According to PBEsol, a slab cut parallel to the (001) plane of PtCo (about 7 Å thick) has an E$_{vac}$ − E$_{F}$ of 5.6 eV.

At the PET-OMAD-S (machine-learned potential) level, a neutral titanium antisite on the zirconium site in tetragonal TiZrN$_{2}$ in I4$_{1}$/amd, #141 (32-atom cell, from the pure elements) shows an E$_{f}$ of 0.0 eV.

According to BEEF-vdW, the (10-10) surface of PdNiSn2 in P-3m1 (10.4 Å film) (remark: doubtful: it includes the strain energy of another functional's geometry) has a surface formation energy of 0.9 J/m2.

According to PBEsol, Pb substituting for Cu in KCuTe in P63/mmc (1 in 8) (remark: doubtful: the moment doesn't fit the electron count, so bands are partly filled on this k-mesh) has a total spin magnetic moment of the cell of 0.667 Bohr magnetons and a maximum site-projected spin moment of 0.170 Bohr magnetons.

According to PBEsol, the (11-20) surface of MgScIr2Ga2 in P-3m1 (4.3 Å film) (remark: doubtful) has a DOS within ~0.2 eV of E$_{F}$ of 0.530 states/eV per atom.

According to PBEsol, a slab cut parallel to the (100) plane of Sn$_{2}$Al$_{2}$Ba$_{3}$ (about 11 Å thick, with Ga for the outermost Al) has a DOS within ~0.2 eV of E$_{F}$ of 0.990 states/eV per atom.

At the r²SCAN level, tetragonal TaTiN in P4/nmm, #129 shows a theoretical energy band gap of 0.0 eV.

At the HSE06 level, monoclinic Ga$_{4}$B$_{3}$As$_{7}$ in Cm, #8 shows a theoretical widest band gap in the vicinity of the Fermi level of 0.916 eV and a theoretical energy gap between occupied and unoccupied states of 0.916 eV.

At the MACE-MPA-0 (machine-learned potential) level, the (110) surface of NbW5Mo4 in P4/mmm (8.9 Å film) shows a surface formation energy of 3.0 J/m2.

According to r²SCAN, trigonal Y$_{3}$PSe$_{2}$ in P$\bar{3}$m1, #164 has a DOS within ~0.2 eV of E$_{F}$ of 0.381 states/eV per atom.

At the PBEsol level, a neutral vacancy on the sodium sublattice in triclinic NaPSe$_{3}$ in P$\bar{1}$, #2 (30-atom cell) shows an avg. 1NN radial relaxation around the defect (+ outward, − inward) of -0.040 angstrom and a largest displacement magnitude among host-lattice atoms of 0.212 angstrom.

At the HSE06 level, NaGeF₂Br in P2₁/m, No. 11 shows a cell volume per atom of 20 A^3/atom.

According to LDA, a substitutional antimony impurity at the silicon site (site 1 of 2) in rhombohedral InCuSi$_{2}$O$_{6}$ in R3, #146 (1 in 8) (remark: doubtful: it includes the strain energy of another functional's geometry) has an energy of substitution of 5.6 eV.

According to HISS, monoclinic AlZnMg$_{3}$(110) surface in C2/m, #12 (8.4 Å film) has a DOS within ~0.2 eV of E$_{F}$ of 0.394 states/eV per atom.

According to mBEEF, monoclinic AgCoLa$_{2}$ in P2$_{1}$/m, #11 has a DOS within ~0.2 eV of E$_{F}$ of 0.694 states/eV per atom.

According to r²SCAN, orthorhombic GaV$_{3}$C(110) surface in Cmcm, #63 (11.3 Å film) has an E$_{vac}$ − E$_{F}$ of 3.7 eV.